Computed values

## amorphous SiO2 with 4.1 OH per nm², band of the antisymmetric deformation of CH3 bonded to O (6 modes per cell) at the reacting site before the step O-H* + O-Hf(OMe)3* → (O)2Hf(OMe)2* + MeOH (earlier: Hf(OMe)4 monomer binds at O-H and loses OMe as MeOH), 1.5 nm² cell
r2SCAN+rVV10 results
remark: such values missed their lab check in r2SCAN+rVV10; one small patch, and a learned potential made the glass
intensity-weighted ⟨ν̃_harm⟩: 1488 1/cm
harmonic frequency ω of the deuterated analog (D for H): 1072 1/cm